Within r2SCAN+rVV10, Pm-3m Sr3SnO(110) on F-43m InAs(110) is found to have a shortest interatomic distance across the interface of 2.74 Å and an interfacial dipole energy of -2.30 eV.
Within r2SCAN, Pd<sub>3</sub>Sn on top of a-HfO<sub>2</sub> (remark: a learned potential made the glass) is found to have a work function of the metal surface exposed by separating the interface of 4.602 eV and a W<sub>sep</sub> (unrelaxed) of 0.848 J/m2.
Pm-3m FeNi3(110) on P2/c NiWO4(120) was studied in r2SCAN+rVV10 (remark: this method failed a lab check: work of separation), where its W<sub>sep</sub> equals 1.46 J/m2.
Within r2SCAN+rVV10 with HSE06 band edges, the orthorhombic scandium digermanide (010)/silicon carbide (100) (F-43m) interface (remark: this method failed a lab check: a barrier's change between two metals on one substrate) is found to have an n-SBH of 0.49 eV and a p-SBH of 1.74 eV.
Within a dielectric-dependent hybrid+SOC, the lanthanum scandate/LaAl<sub>0.25</sub>In<sub>0.75</sub>O<sub>3</sub> interface on a (001) LaAl<sub>0.25</sub>In<sub>0.75</sub>O<sub>3</sub> substrate is found to have a valence band step from LaAl<sub>0.25</sub>In<sub>0.75</sub>O<sub>3</sub> to LaScO<sub>3</sub> of -0.180 eV, a calculated band gap E<sub>g</sub> of LaScO<sub>3</sub> of 6.175 eV and a calculated band gap E<sub>g</sub> of LaAl<sub>0.25</sub>In<sub>0.75</sub>O<sub>3</sub> of 5.284 eV.
tetragonal Ga<sub>2</sub>AsP(112) [zincblende (110)] on tetragonal AlInP<sub>2</sub>(112) [zincblende (110)], lattice match 2 was studied in HSE06 (remark: not checked against measurements), where its valence band step from AlInP<sub>2</sub> to Ga<sub>2</sub>AsP equals 0.41 eV and its conduction band step from AlInP<sub>2</sub> to Ga<sub>2</sub>AsP equals -0.01 eV.
P4/mbm Hf3Ge2(100) on P4/nmm PrOI(001) was studied in r2SCAN+rVV10, where its shortest interatomic distance across the interface equals 2.88 Å and its interfacial dipole energy equals 0.31 eV.
monoclinic ditellurium pentoxide (001) on rhombohedral NaScO<sub>2</sub>(0001) was studied in r2SCAN+rVV10 with HSE06 band edges, where its valence band step from NaScO<sub>2</sub> to Te<sub>2</sub>O<sub>5</sub> equals 0.09 eV and its conduction band step from NaScO<sub>2</sub> to Te<sub>2</sub>O<sub>5</sub> equals -2.36 eV.
the aluminum arsenide/zinc selenide interface on a (110) Ge substrate was studied in HSE06+SOC, where its valence band step from ZnSe to AlAs equals 0.523 eV, its calculated band gap E<sub>g</sub> of AlAs equals 1.967 eV and its calculated band gap E<sub>g</sub> of ZnSe equals 2.319 eV. In experiments on the interface of AlAs with ZnSe, the valence band offset is 0.2 eV (in size, (001) face, Se-rich interface).
cubic lanthanum oxide (110) on cubic barium sulfide (100) was studied in r2SCAN+rVV10 with HSE06 band edges, where its valence band step from BaS to La<sub>2</sub>O<sub>3</sub> equals -0.92 eV and its conduction band step from BaS to La<sub>2</sub>O<sub>3</sub> equals 0.93 eV.
Within r2SCAN+rVV10, monolayer HfSe2 on Cd(10-10) is found to have a vacuum level change (sheet-covered minus bare surface) of 0.729 eV.
Within r2SCAN+rVV10 with HSE06 band edges, cubic cadmium sulfide (111)A on rhombohedral molybdenum disulfide (0001) is found to have a valence band step from MoS<sub>2</sub> to CdS of -0.03 eV and a conduction band step from MoS<sub>2</sub> to CdS of 0.66 eV.
tetragonal Ca<sub>4</sub>Sb<sub>2</sub>O(001) on cubic cadmium telluride (100) was studied in r2SCAN+rVV10 with HSE06 band edges, where its valence band step from CdTe to Ca<sub>4</sub>Sb<sub>2</sub>O equals 0.45 eV and its conduction band step from CdTe to Ca<sub>4</sub>Sb<sub>2</sub>O equals 0.53 eV.
the 2D heterostructure Mo<sub>0.75</sub>W<sub>0.25</sub>Te<sub>2</sub>/PtSTe was studied in r2SCAN+rVV10 with HSE06 band edges (remark: this method failed a lab check: barrier for holes), where its valence band step from Mo<sub>0.75</sub>W<sub>0.25</sub>Te<sub>2</sub> to PtSTe equals 0.079 eV.
P-3m1 SrMg2As2(10-11) on P42/mnm FeF2(101) was studied in r2SCAN+rVV10, where its W<sub>sep</sub> equals 0.92 J/m2, its shortest interatomic distance across the interface equals 2.04 Å and its interfacial dipole energy equals -0.90 eV.
Within r2SCAN+rVV10, P4/mmm TiAl(101) on Pbca HfO2(011) is found to have a shortest interatomic distance across the interface of 2.01 Å and an interfacial dipole energy of 1.42 eV.
Within r2SCAN+rVV10, Fm-3m ThP(100) on Pnma LaInO3(001) (remark: this method failed a lab check: work of separation) is found to have a W<sub>sep</sub> of 2.32 J/m2.
Fm-3m ZrC(100) on Fm-3m MnSe(100) was studied in r2SCAN+rVV10 with HSE06 band edges (remark: this method failed a lab check: a barrier's change between two metals on one substrate), where its n-SBH equals 1.76 eV and its p-SBH equals 0.43 eV.
substitutional In on the Al or Ga site at the AlN/GaN(0001) heterointerface (impurity sheet density 2.85×10¹⁴ cm⁻²) was studied in r2SCAN, where its E<sub>seg</sub> (relative to bulk GaN) equals -0.13 eV, its E<sub>seg</sub> (relative to bulk AlN) equals 0.00 eV and its impurity transfer energy from bulk GaN to bulk AlN equals -0.12 eV.
Within HSE06+SOC, the In<sub>0.8125</sub>Al<sub>0.1875</sub>As<sub>0.1875</sub>Sb<sub>0.8125</sub>/In<sub>0.5625</sub>Al<sub>0.4375</sub>Sb interface on a (001) InSb substrate is found to have a conduction band step from In<sub>0.8125</sub>Al<sub>0.1875</sub>As<sub>0.1875</sub>Sb<sub>0.8125</sub> to In<sub>0.5625</sub>Al<sub>0.4375</sub>Sb of 0.476 eV, a valence band step from In<sub>0.5625</sub>Al<sub>0.4375</sub>Sb to In<sub>0.8125</sub>Al<sub>0.1875</sub>As<sub>0.1875</sub>Sb<sub>0.8125</sub> of 0.034 eV, a calculated band gap E<sub>g</sub> of In<sub>0.8125</sub>Al<sub>0.1875</sub>As<sub>0.1875</sub>Sb<sub>0.8125</sub> of 0.094 eV and a calculated band gap E<sub>g</sub> of In<sub>0.5625</sub>Al<sub>0.4375</sub>Sb of 0.604 eV.
Al substituting for Si at the CoSi<sub>2</sub>(001)/Si(001) interface with a half monolayer of Co (impurity sheet density 1.69×10¹⁴ cm⁻²) was studied in r2SCAN (remark: the contact is strongly strained; an idealized interface; this method failed its lab check), where its solute segregation energy ΔE<sub>seg</sub> referenced to a bulk-like site in Si equals -1.17 eV, its E<sub>seg</sub> (relative to bulk CoSi<sub>2</sub>) equals -0.21 eV and its energy to move the dopant from the silicon interior to the CoSi<sub>2</sub> interior equals -0.96 eV.
a zirconium disilicide/silicon(110) Schottky contact, with Se segregated at the interface was studied in r2SCAN with HSE06 band edges (remark: this method failed its lab check), where its n-SBH equals 0.48 eV and its p-SBH equals 0.64 eV.
ZrNi2Ga on GaN(0001) was studied in r2SCAN, where its γ<sub>int</sub> equals 0.93 J/m2.
tetragonal zirconia(101) on cubic nickel monoaluminide (111) was studied in r2SCAN+rVV10 (remark: an idealized interface; this method failed its lab check), where its clamped-ion inverse interface capacitance equals -0.4 m²/F and its ΔEOT in the optical (ion-clamped) limit equals -0.1 Å.
Within r2SCAN with HSE06 band edges, crystalline Zr3TiN4 on amorphous HfSiO4 with 7 O/nm² between them (remark: a learned potential made the glass; doubtful) is found to have a p-SBH of 3.948 eV.
a TaRh<sub>3</sub>/zinc oxide (000-1) Schottky contact was studied in r2SCAN, where its γ<sub>int</sub> equals 1.41 J/m2.
P3121 Te(10-10) on Imma Zn2SnO4(010) [spinel (110)] was studied in r2SCAN+rVV10 with HSE06 band edges, where its valence band step from Zn<sub>2</sub>SnO<sub>4</sub> to Te equals 2.29 eV and its conduction band step from Zn<sub>2</sub>SnO<sub>4</sub> to Te equals -0.11 eV.
Within dielectric-dependent PBE0, the a-Sc<sub>2</sub>O<sub>3</sub>–InGaAs<sub>2</sub> interface (remark: a learned potential made the glass; this method failed its lab check) is found to have a calculated energy gap of the insulator of 5.777 eV.
PdSn3 on InAlAs2(001) was studied in r2SCAN, where its γ<sub>int</sub> equals 0.58 J/m2.
Within r2SCAN+rVV10, FeB-type zirconium monogermanide (110) on tetragonal magnesium silicon arsenide (110) (remark: this method failed a lab check: work of separation) is found to have a W<sub>sep</sub> of 1.38 J/m2.
Cu3Au(111) on Ti-ended PbTiO3(100) (tetragonal perovskite structure) was studied in r2SCAN+rVV10 (remark: this method failed a lab check: a work of adhesion's change between two substrates), where its W<sub>sep</sub> equals 1.08 J/m2, its work of adhesion (limited to the metal's work of cohesion) equals 1.08 J/m2 and its Young–Dupré contact angle equals 110 degrees.
Within r2SCAN+rVV10, the tin(100)/titanium disilicide (001) (C49 structure) interface is found to have a W<sub>sep</sub> of 1.42 J/m2, a work of adhesion (limited to the metal's work of cohesion) of 1.19 J/m2, a Young–Dupré contact angle of 0 degrees and an interfacial separation of 2.20 Å.